Zr2MnGa (P4/mmm) was studied in r²SCAN + SOC, where its MAE per unit volume equals 0.0002 MJ/m³ and its magnetic anisotropy ΔE equals 0.0001 meV per magnetic atom.